Computed values

[CAM-B3LYP+SOC] potassium lutetium telluride KLuTe2 in #194: lowest ω_opt(Γ) (< 0 if imaginary) = 23.50 cm-1
[DFT (PBEsol)] Zn3Se2Te in I-4m2, +3% uniaxial strain along [100]: hole effective mass (harmonic mean over directions) = 0.198 m_0, optical transition energy (median) = 4.812 eV, energy relative to the unstrained structure = 4.578 meV/atom, σ_uniaxial (tensile > 0) = 2.076 GPa
[hybrid DFT (HSE06)] CsHTe in #11, under an applied pressure of 1 GPa: computed direct band gap = 2.615 eV
[DFT (r2SCAN)] ordered Hg0.5Zn0.5Se in #8, ordering with Pm symmetry, 50% of pairs unlike: energy per atom referenced to the R3m atomic arrangement = 0.018 meV/atom
[r2SCAN+SOC] PtAu8 in I4/mmm: V/N = 17.1 A^3/atom
[DFT (r2SCAN)] ordered Sc3As2Te0.5S0.5 in #12, uniaxial strain ε = +1% along [001]: V/N = 20.9 A^3/atom
[PBEsol+SOC] barium rhenium nickel oxide Ba2ReNiO6 in #225, keeping the Ba2UNiO6 lattice: electronic density of states near the Fermi level (within about 0.2 eV) = 0.755 states/eV per atom, maximum spin magnetic moment on a single atom = 1.303 μ_B, maximum absolute site-resolved orbital moment m_orb = 0.120 μ_B [observed: unstrained Ba2ReNiO6 (six-layer hexagonal, P3m1): ordered moment 1.6 μB (for Ni, along c, neutron powder diffraction)]
[DFT (PBEsol)] LaAsSb in #129: electronic density of states near the Fermi level (within about 0.4 eV) = 0.681 states/eV per atom
[SevenNet-l3i5 (machine-learned potential)] VCo7 in P-6m2: E_form = -0.09 eV per atom
[DFT (r2SCAN)] Sc-Ru-Pd compound Sc2RuPd in #225, keeping the Sc2RuNi lattice: electronic density of states near the Fermi level (within about 0.2 eV) = 0.330 states/eV per atom, average Fermi velocity = 5.302 10⁵ m/s
[DFT (r2SCAN)] calcium lanthanum silver selenide Ca2LaAgSe4 in #65: E_form = -1.87 eV per atom
[hybrid DFT (HSE06)] barium manganese selenide Ba2MnSe4 in #69 (remark: not the ground state): net spin moment = 0.00 μ_B/atom
[DFT (PBEsol)] niobium titanium carbide Nb4TiC3 in #194, under an applied pressure of 4 GPa: electronic density of states near the Fermi level (within about 0.4 eV) = 0.661 states/eV per atom
[hybrid DFT (HSE06)] Nb-Cu-Pt compound Nb16CuPt in #65, +0.8% equibiaxial strain in (010): V/N = 17.4 A^3/atom
[PBEsol+DMFT] Cr-Fe-Pd compound Cr2Fe5Pd3 in #10, +3.38% [001]/[010] shear strain (remark: doubtful: the cells may differ in a second way, such as a distortion that only some of them made, so their differences needn't come from the stated change): largest persistent d-electron local moment in the paramagnet = 2.726 μ_B, largest instantaneous d-shell magnetic moment = 3.229 μ_B
[r2SCAN+rVV10] Ti-Co-Ag compound Ti6CoAg in #139: computed band gap E_g = 0.00 eV